Calculated properties

Calculations on SrAgBiS3 (P21/m) with GGA-PBEsol yield a mean atomic volume of 23.9 Å^3/atom.